Formula; Symmetry; System; Method; Remark; Result; lab value
WMo3N4; Fmm2, orthorhombic; C replacing N (C_N) (next to 5 Mo and 1 W), sublattice concentration 1/12; PBEsol; -; energy of substitution 0.1 eV; -
Ni2AlBi; Pmn21, orthorhombic; -; optB88-vdW; -; density of states within about 0.4 eV of the Fermi energy 0.594 states/eV per atom; -
Co; Fm-3m; (111) surface, 8.1 Å film; LDA; doubtful: it includes the strain energy of another functional's geometry; surface energy 2.6 J/m^2; Co (Fm-3m): mean surface energy 2.282 J/m² (high temperature, near melting point)
A15 Nb3Al; Pm-3n; Zn substituting for Al, 1 in 8; PBEsol; -; density of states within about 0.4 eV of the Fermi energy 1.262 states/eV per atom; -
Si6C5Ge; Pmm2, orthorhombic; Ga replacing Si (Ga_Si) (site 2 of 4), 16.7% Ga doping; PBEsol; -; density of states within about 0.4 eV of the Fermi energy 0.207 states/eV per atom; -
zincblende aluminum monophosphide; -; (110) surface, slab thickness = 5.8 Å; MACE-MPA-0+D3(BJ) (machine-learned potential); -; surface energy 1.1 J/m^2; -
V2CO; R-3m, rhombohedral; -; PET-OMat-S (machine-learned potential); -; frequency of the lowest Γ-point optical mode (negative values denote imaginary frequencies) 181.3 cm^-1; -
Y2CdZrO6; P21/c, monoclinic; -; PBE; -; compression modulus 99 GPa; -
yttrium sesquioxide (Y2O3); -; (100)-cut slab, ~11 Å thick, outermost O replaced by Se; WC; -; calculated bandgap 1.2 eV; -
lithium gallium disulfide (LiGaS2); -; (11-20)-cut slab, roughly 8 angstroms thick, using the ordered phase's crystallographic axes, outermost sulfur atoms replaced by selenium; PBE0@PBE; -; CBM depth below vacuum 3.3 eV; -
VNbS4; Cmmm, orthorhombic; (010) surface, slab thickness = 4.1 Å; PBE; -; density of states within about 0.2 eV of the Fermi energy 1.275 states/eV per atom; -
BaPbHfZrO6; Pmmm; -; PBE; -; V/N 15 Å^3/atom; -
theta-Al2O3; C2/m; (001) surface, 10.9 Å film; LDA; doubtful: it includes the strain energy of another functional's geometry; surface energy 2.2 J/m^2; Al2O3 (phase not stated): mean surface energy 0.905 J/m² (face)
beta-gallium monosulfide; -; Cd replacing Ga (Cd_Ga), doped at 1 in 16, biaxially strained by -2.25% in the (0001) plane; PBE+D3(BJ); doubtful: the moment doesn't fit the electron count, so bands are partly filled on this k-mesh; "net magnetic moment of the simulation cell (spin only) 0.563 Bohr magnetons; highest spin moment of any atom 0.071 Bohr magnetons"; -
Ti; -; (10-10) film, about 14 Å thick, with Mo for the outermost Ti; LDA; -; density of states within about 0.2 eV of the Fermi energy 1.338 states/eV per atom; -
zinc-blende InP; F-43m; (110) surface, 12.6 Å film; HSE06@PBE; -; calculated bandgap 1.6 eV; bulk InP (cubic (-43m), F-43m): band gap 1.35 eV
In3PAsSb; Imm2, orthorhombic; (100) surface, slab thickness = 10.9 Å; r2SCAN; -; calculated bandgap 0.8 eV; -
1T-platinum(IV) selenide; P-3m1, trigonal; -; r2SCAN; -; density of states within about 0.2 eV of the Fermi energy 0.182 states/eV per atom; -
MoSeTe; R3m, rhombohedral; -; r2SCAN; -; electron effective mass m* 0.59 m₀; -
CsK3Se6; Cm, monoclinic; -; PET-MAD-S 1.6 (machine-learned potential); -; compression modulus 16 GPa; -
CdZnSe2; Cm, monoclinic; (010) surface, slab thickness = 4.1 Å; LDA; -; CBM depth below vacuum 3.5 eV; -
W2SSe3; C2/m; -; LDA; doubtful: it includes the strain energy of another functional's geometry; ΔE_f -0.7 eV atom⁻¹; -
α-elemental iron; -; (110) surface, slab thickness = 9.9 Å; LDA; doubtful: it includes the strain energy of another functional's geometry; surface energy 3.3 J/m^2; Fe (bcc, Im-3m): mean surface energy 2.1 J/m²
AgIn; P-6m2; (11-20) surface, 4.9 Å film; PBE; -; surface energy 0.5 J/m^2; -
MgZnF4; I41md; -; LDA; -; ΔE_f -3.1 eV atom⁻¹; -
Sn2GeSi; P3m1; -; r2SCAN; -; density of states within about 0.4 eV of the Fermi energy 0.115 states/eV per atom; -
Mo4S5SeTe2; Cm; -; MACE-MPA-0+D3(BJ) (machine-learned potential); -; ΔE_f -0.7 eV atom⁻¹; -
SrPbNb2O6; P4/mmm, tetragonal; In replacing Pb (In_Pb), sublattice concentration 1/4; RPBE; -; density of states within about 0.4 eV of the Fermi energy 0.276 states/eV per atom; -
hafnium zirconate (HfZrO4); Pmmn, orthorhombic; (100) surface, slab thickness = 3.6 Å; r2SCAN; -; CBM depth below vacuum 2.2 eV; -
Th2SiGe; Pmc21, orthorhombic; -; r2SCAN; -; V/N 25 Å^3/atom; -
In3Al2As4Sb; R3m, rhombohedral; (11-20) surface, slab thickness = 6.5 Å; PBE+D3; doubtful: it includes the strain energy of another functional's geometry; surface energy 0.7 J/m^2; -
InSbTe3; R3m, rhombohedral; -; PET-OMAD-S (machine-learned potential); doubtful: it includes the strain energy of another functional's geometry; ΔE_f -0.2 eV atom⁻¹; -